Simulation summary

r2SCAN + T-matrix and Boltzmann transport run on 4H-silicon carbide, P_Si, 4H polytype, quasicubic silicon site, +1 charge state, without phonon-electron scattering, orientational average (remark: this method missed its lab check on dopants that give free carriers; the defect's scattering is probably a little low) finished: lattice thermal conductivity (LTC) with 1 × 10^17 defects/cm^3 at T = 300 K = 429 W/m·K, lattice component of the thermal conductivity at 300 K with 1 × 10¹⁸ defects per cm³ = 429 W/m·K, k_L (300 K, defect conc. 1e19 cm⁻³) = 427 W/m·K, phonon thermal conductivity at 300 K and a defect density of 1 × 10²⁰ cm⁻³ = 413 W/m·K, 300 K lattice thermal conductivity at a defect density of 1E21 cm-3 = 335 W/m·K